First-principles data

Calculations on an O atom (bonded to 1 In and 2 Ga; 3.32 Å from the defect) at interstitial H (charge -1; as a hydroxyl; nearest metals Ga at 2.6 Å, In at 2.7 Å, In at 2.7 Å, In at 2.8 Å and Ga at 3.0 Å) in a-In-Ga-O (cation ratio In:Ga = 2:1) with LAK on r2SCAN geometries (remark: such values missed their lab check; a learned potential made the glass; it may ionize in a larger cell; metals trap two of the electrons, and in HSE06 such forms are almost never as stable as charge +1) yield a ¹⁷O quadrupole coupling C_Q (eQV_zz/h) of 5.74 MHz. Calculations on the product complex of the gas-phase ligand exchange TiH2CpCl + SiH4 → TiH3Cp + SiH3Cl (singlet spin state) with ωB97M-V//ωB97X-D3(BJ) (remark: not checked against measurements) yield a relative enthalpy at 298 K (vs. separated reactants) of 63.1 kJ/mol. With RPBE on rescaled rev-vdW-DF2 geometries, we obtain for inward diffusion of C at the ferromagnetic Ni(111) surface (2.1 C atoms/nm², from its most stable site up to 2.15 Å deep to that 2.15 to 4.3 Å deep) (remark: the same calculation in rev-vdW-DF2 missed its lab check) an effective barrier for the overall process, ZPE not included of 2.08 eV. Calculations on a Co atom (in C8H17CoN2; bonded to 2 N, and to 2 O of the surface) of the adsorbed product of the step O-H* + Co(iPr-amd)2 → O-Co(iPr-amd)* + HiPr-amd (iPr-amd = N,N'-diisopropylacetamidinato) on (101) face of alpha-cristobalite SiO₂ carrying 4.9 hydroxyls per square nanometre as single silanols (coverage 0.61 × 10¹⁴ cm⁻²) with r2SCAN ΔSCF on r2SCAN+rVV10 geometries (remark: not checked against measurements; the product may have lower forms; less sure, as electrons probably drifted into a level that the hole pulls down; about the mean of a spin-split line; functionals disagree widely; less sure for a transition metal in a compound) yield a core-level cobalt 2p3/2 binding-energy shift relative to Co bonded to 7 C in gaseous CoCp(CO)2 of -0.40 eV and a final-state (screening) part of the Co 2p3/2 shift (relative to Co bonded to 7 C in gaseous CoCp(CO)2) of -0.41 eV. Calculations on the reaction Mg(OH)* + F* → Mg vacancy + MgF(OH)(g) at a top Mg atom (originally bonded to 5 F) on MgF₂ (110) surface (lateral cell area of 1.58 nm²) with ωB97M-V//r2SCAN+rVV10 (remark: not checked against measurements) yield a ΔE_des of the etch product of 6.06 eV. Calculations on the complex formed by a Hf atom occupying an Al lattice site and a F atom occupying an O lattice site in α-Al₂O₃ (R3̄c, rhombohedral) (charge +1, spin 1/2, about C1 symmetry, nucleus: O with 4 Al at 1.83 to 2.01 Å, 3.48 Å from the atom with the most spin) with PBEsol on HSE06 geometries yield a ¹⁷O hyperfine coupling (A_xx + A_yy + A_zz)/3 of -22.9 MHz, a uniaxial hyperfine constant b of the oxygen-17 nucleus (A∥ = a + 2b) of -1.84 MHz, a ¹⁷O quadrupole coupling constant of 1.98 MHz and an atomic spin population (Voronoi partitioning) of 0.018 electrons. With rev-vdW-DF2, we obtain for a 4-layer stack of H-MoTe2 in AbA BcB AbA BaB stacking (stacking notation starts at the bottom, capitals mark anions) (remark: not checked against measurements; sensitive to the choice of valence shells) an interlayer binding energy E_b per interface of 23.21 meV Å⁻². With RPBE//rev-vdW-DF2, we obtain for CH₃CH₂I(ads) → C₂H₅(ads) + I(ads) on the Cu(111) surface (remark: not checked against measurements) a surface reaction energy ΔE, each adsorbate in its own cell of -0.43 eV. Calculations on an O atom (bonded to 2 In and 2 Ga; 2.48 Å from the defect) at an O vacancy holding one H (charge -1; as H on metal; the missing O was bonded to 1 In and 2 Ga; nearest metals Ga at 1.5 Å, In at 1.6 Å, Ga at 2.3 Å, Ga at 3.3 Å and In at 3.4 Å) in amorphous In-Ga oxide (In:Ga = 1:2) with LAK on r2SCAN geometries (remark: such values missed their lab check; a learned potential made the glass; metals trap two of the electrons, and in HSE06 such forms are almost never as stable as charge +1) yield a ¹⁷O quadrupole coupling C_Q (eQV_zz/h) of -1.69 MHz. Calculations on the gas-phase conversion of WOF₄ to WO(SiCl₃)F₃ via silylation by SiHCl₃ with release of HF with r2SCAN-D4//ωB97X-D3(BJ) (ωB97X-V for some structures) (remark: not checked against measurements) yield a singlet TS enthalpy relative to isolated reactants (T = 298 K) of 191.1 kJ/mol. Calculations on the aqueous equilibrium [MoO(OH)3(H2O)] + C2H8O7P2 ⇌ [MoO(C2H6O7P2)(OH)(H2O)2] + H2O (ligand, in any protonation state: 1-hydroxyethane-1,1-diphosphonate) with ωB97M-V/C-PCM//B3LYP-D4 with no outer waters (remark: not checked against measurements, and ωB97M-V/SMD's mean absolute error on binding constants is 9.3 log units) yield a log_10 K (25 °C) of 9.7. Calculations on the gas-phase reaction cyclo[CH2CH2CHCHCHCHCHCH] → cyclo[CH2CHCHCHCHCHCHCH] + H with r2SCAN-D4//PBE0-D3(BJ) yield a heat of reaction, ΔH, at 298 K of 212.2 kJ/mol. With r²SCAN, we obtain for a Ga atom (with a share of the trapped electrons; neighbours O at 1.88, 1.92 and 1.95 Å; nearest metal Ga at 2.49 Å; 4.66 Å from the defect) at interstitial H (charge -1; as a hydroxyl; nearest metals Ga at 2.4 Å, Ga at 2.5 Å, Ga at 2.6 Å, Ga at 2.6 Å and Ga at 2.9 Å) in a-Ga-Zn-O (cation ratio Ga:Zn = 5:1) (remark: such values missed their lab check; a learned potential made the glass; metals trap two of the electrons; includes a lasting rearrangement of the glass; the sign means little, as η is near 1) a C_Q (e²qQ/h) of ⁷¹Ga of 15.5 MHz and a η_Q of 0.92. With r2SCAN+rVV10, we obtain for one Kr atom in a-La₂Si₂O₇ (at one cell's bottleneck, in a ring of 5 La and 5 O atoms, centred 1.63 Å from the nearest atom of the undisturbed glass, closest contact Kr to O 2.67 Å) (remark: a learned potential made the glass; bonds of the glass change; a lower path may be missing; the top is approximate, as no saddle converged) a diffusion jump length λ of 4.4 angstrom, a maximum net displacement of a glass atom in the jump over the barrier of 1.1 angstrom, a migration energy E_m for that individual jump from its shallower side, computed with coarser settings of 0.67 eV and a single-jump E_a from the more stable side (coarser settings) of 3.43 eV. Calculations on an O atom (neighbours Ga at 1.84 Å (which has 4 O), Ga at 1.89 Å (4 O), Ga at 2.15 Å (3 O); 3.27 Å from the defect) at an O vacancy holding one H (charge -1; as H on metal; the missing O was bonded to 1 In and 2 Ga; nearest metals In at 1.7 Å, Ga at 1.9 Å, Ga at 1.9 Å, Ga at 3.2 Å and Ga at 3.6 Å) in amorphous In-Ga-Zn-O (In:Ga:Zn = 1:4:1) with r2SCAN ΔSCF (remark: not checked against measurements; a learned potential made the glass; metals trap two of the electrons, and in HSE06 such forms are almost never as stable as charge +1; without the cell's charged background, about 0.2 eV higher per unit of positive charge) yield an E_B(O 1s) − ⟨E_B(O 1s, defect-free film)⟩ of 0.01 eV. With DLPNO-CCSD(T)/CBS//B3LYP-D4 plus ωB97M-V/SMD solvation, we obtain for the aqueous reaction HF + C6H5F3Si (SMILES F[Si](F)(F)c1ccccc1) → SiF4 + C6H6 (SMILES c1ccccc1) (undissociated molecules at 1 mol/L in pure water, no explicit solvent) (remark: checked against only a few measurements; the continuum hydrates HF too weakly) a Gibbs free energy of reaction at 25 °C of -116.5 kJ/mol. Calculations on the aqueous cleavage of the Ga-O bond of Ga(OH)2(H2O)-OIn(OH)2(H2O) (a cluster model of an oxide of In, Ga, Zn or Sn, such as IGZO or ITO) by HF2⁻ (microsolvated by 3 extra waters, 1 mol/L etchant, metal binds the entering ligand first) with r2SCAN-D4/SMD//B3LYP-D4 (remark: this method missed its lab check; the change with temperature is unreliable; rough, as its top isn't a saddle; the metal has fewer neighbors than in many solids, so may react far more easily than its film; the metal may hold too few waters; ωB97M-V's barriers on metals are below measured ones; forms with a further bridge, which can be much lower, were left out) yield a log10 of the Eyring rate constant per bond (s⁻¹) at 80 °C and 1 M etchant of 7.1. With RPBE ΔSCF on r2SCAN+rVV10 geometries, we obtain for a W atom (in Cl2OW; bonded to O and 2 Cl, and to 3 Si and 3 Co of the surface) of reacted WOCl4 (split into Cl2OW (on Co and Si), Cl (on Si) and Cl (on Co and Si)) on adsorbate-free (111) surface of CoSi₂ with Si/Co/Si as its top three atomic layers (coverage 0.91 × 10¹⁴ cm⁻²) (remark: not checked against measurements; other products may be lower; less sure for a transition metal in a compound) a ΔBE(W 4f7/2) vs. W bonded to O and 4 Cl in WOCl₄(g) (adsorbate-free surface work function added) of -5.48 eV. Calculations on the etch step Cl2(g) → Cl (near the surface, with no covalent bond to it) + Cl (on the site's own Si), with the surface's Si-Cl parted, which frees Cl, where Cl isn't free, but shares its unpaired electron with Cl, 2.6 Å away (the first reaction of Cl2 near the Si-N back bond (to *N) of (*N)2(*NH)SiCl) on β-Si₃N₄(0001) surface terminated with 6.0 Cl and 6.0 NH per nm² (lateral cell area of 1.50 nm²) with transition-state theory on r2SCAN+rVV10 (remark: this method missed its lab check on barriers; a spin crossing wasn't calculated; another bond may react more easily; its electronic state is in doubt) yield a lg(r/s⁻¹) per free surface site at 25 °C, starting from the gas at a pressure of 1 Torr of -47.2, a lg(r/s⁻¹) per free surface site at 250 °C, starting from the gas at a pressure of 1 Torr of -25.7, a lg(r/s⁻¹) per free surface site at 600 °C, starting from the gas at a pressure of 1 Torr of -14.2, a log10 of the rate constant (s⁻¹) from the adsorbed state at 25 °C of -40.8 and a log10 of the rate constant (s⁻¹) from the adsorbed state at 250 °C of -18.2. Calculations on V_O defect in the interface region of a-HfO₂ on a-SiO₂ (1.4 Å into the amorphous SiO2 from interface 2, total charge +1, reaction: H in the O vacancy → the vacancy + H on a nearby anion) with r²SCAN (remark: one path at one site in one model; an end point may not be fully relaxed; may include a change elsewhere in the stack; more than one step, with one saddle converged; the reactants have a lower arrangement; not checked against measurements) yield a barrier for the forward reaction of 3.08 eV. Calculations on amorphous Ta₃₉Al₁₄N₄₇ with one Ta atom replaced by Mg (averaged over the different sites) with r²SCAN (remark: not checked against measurements; a learned potential made the glass; other atoms move most in some hops; sites were chosen for an easy hop of the host's atom) yield a ΔE‡ for the hop into a neighboring Ta vacancy of 0.43 eV and an activation energy offset from tantalum self-diffusion by vacancy hopping (migration energy difference minus vacancy binding energy) of -1.02 eV. Calculations on a vanadium atom occupying a Cd lattice site in cubic ordered Mg₀.₇₅Cd₀.₂₅Te (P4̄3m, cubic) (ordered alloy) with r2SCAN+rVV10 with HSE06 band edges (remark: this method missed its lab check) yield a highest stable charge state of 1 e and a lower limit of the stable charge states of 0.00 e. Calculations on ClF3 adsorbed on Si0.5Ge0.5(100)-(2×1), with one Cl on each dimer atom (coverage 0.82 per nm², intact) with r2SCAN+rVV10 (remark: not checked against measurements; one random arrangement of the alloy; at best metastable, as a reacted form is lower in r2SCAN+rVV10) yield an E_slab+ads − E_slab − E_ads,free of -0.48 eV. With harmonic transition-state theory on rev-vdW-DF2, we obtain for the reaction Al(N(CH3)2)(iPr-amd)* → Al(iPr-amd)* + N(CH3)2* on Al-terminated NiAl(100) (iPr-amd: N,N'-diisopropylacetamidinate) (remark: this method missed its lab check on barriers) a log10 k_f(200 °C) in s⁻¹ of 3.2, a log10 k_f(300 °C) in s⁻¹ of 4.8, a log10 k_f(400 °C) in s⁻¹ of 5.9 and a log10 of the site-normalized backward rate constant in s⁻¹ at unit coverages, 300 °C of 2.1. With PBE0-D3(BJ)/SMD//B3LYP-D4, we obtain for hydrolysis of the Ti–O bond in the TiO₂ cluster model Ti(OH)₃-OTi(OH)₃ by H2O in aqueous solution (hydrolytic cleavage in neat water with 4 additional explicit waters) (remark: this method missed its lab check; includes the metal's uptake of water; the metal may hold too few waters; forms with a further bridge, which can be much lower, were left out) a ΔG(separated reactants → reactant complex) at 25 °C of 16.4 kJ/mol, a ΔG‡ (Ti–O cleavage, 25 °C, vs. separated reactants) of 56.7 kJ/mol and a Gibbs free energy change from the separated reactants to the product complex at 25 °C of 46.3 kJ/mol. With DD-r2SCAN, we obtain for S on O's site in rutile SnO2 (P42/mnm) (net spin 1 μB at charge +5 and 0 μB at charge +4) (remark: one charge is never the lowest (negative U); the same atoms are lower as another defect; it has rearranged away from the named sites; an unsure charge correction) a ΔQ (+5/+4) of 7.49 amu^½ Å and a largest atomic displacement between the +5 and +4 charge states of 0.57 angstrom. Calculations on the reaction AlHMe2 → AlMe2* + H* (dissociative adsorption) on uncovered Ta(110) surface (1.23 nm² slab cell) with r2SCAN+rVV10 (remark: not checked against measurements) yield a reaction energy ΔE, separated reactants → product of -3.38 eV. Calculations on the reaction MoH2Cp2* → MoH2(Cp)* + (Cp)* on Mo(111) with RPBE//rev-vdW-DF2 (remark: an adsorbate's ring lies on the surface, and has nearly left its metal; the barrier may be far too high, as the path may not begin at the reactant's lowest pose; it probably has a faster way to split; no saddle, as the path falls straight to the products) yield an activation energy along the proposed path, from the adsorbed reactant of 1.11 eV. Calculations on polar orthorhombic (Pca21) Hf₀.₅Zr₀.₅O₂ ((101) thin film, in-plane biaxial strain -1%, one Hf₁₆Zr₁₆O₆₄ quasirandom supercell, homogeneous ferroelectric switching with the path passing through the tetragonal polymorph) with LDA (remark: the same calculation in r2SCAN+rVV10 missed its lab check; real films switch at far lower fields) yield an E_c (intrinsic, max. path slope, forward) of 15.1 MV/cm and an intrinsic coercive field for backward switching, from the steepest slope of the energy path of 15.1 MV/cm. With HSE06 on r2SCAN geometries, we obtain for an O atom (neighbours Ga at 1.88 Å (which has 4 O), Ga at 1.91 Å (3 O), Zn at 2.01 Å (4 O); 5.33 Å from the defect) at an O vacancy holding one H (charge 0; as H on metal; the missing O was bonded to 2 Ga and 1 Zn; nearest metals Ga at 1.5 Å, Zn at 2.0 Å, In at 3.0 Å, Zn at 3.2 Å and Zn at 3.3 Å) in amorphous In-Ga-Zn-O (In:Ga:Zn = 1:1:2) (remark: a learned potential made the glass; this form is never the stable one in HSE06) an integrated s spin density within the atom's PAW sphere of 0.012 electrons and a p-orbital spin population in the atom's PAW sphere of 0.047 electrons. Calculations on the reaction Ru(chd)(CO)3* + O* → Ru(chd)(CO)2* + CO2* on Ru(10-15) (chd: 1,3-cyclohexadiene) with harmonic transition-state theory on r2SCAN+rVV10//rev-vdW-DF2 (remark: the same calculation in rev-vdW-DF2 missed its lab check on barriers; the barrier may be far too high, as the path may not begin at the reactant's lowest pose; only an estimate, as no saddle converged) yield a lg(k_f/s⁻¹) at 200 °C, site-normalised, unit coverages of -4.3, a lg(k_f/s⁻¹) at 300 °C, site-normalised, unit coverages of -1.6, a lg(k_f/s⁻¹) at 400 °C, site-normalised, unit coverages of 0.3 and a log10 of the site-normalized backward rate constant in s⁻¹ at unit coverages, 300 °C of -5.8. Calculations on cleavage along the (101̄1) plane of hexagonal molybdenum silicide (MoSi₂) (P6₂22, hexagonal) (crystal structure: C40) with r²SCAN (remark: this method missed its lab check; r2SCAN probably overstates the clean faces' magnetism; treated as a metal, though r2SCAN gives it a small gap; leaves out plastic flow and lattice trapping) yield an ideally brittle (Griffith) mode I toughness, minimised over crack front orientation of 1.32 MPa m^0.5 and a Griffith fracture toughness K_Ic (max. over crack front orientations) of 1.35 MPa m^0.5.